Ba4Pt11In (space group R3m), (10-11) surface by r2SCAN meta-GGA => surface energy 1.08 J/m²
BeAl3As3Se (space group Pmn21) by HSEsol (remark: without LO-TO splitting) => highest zone-center phonon 532 cm⁻¹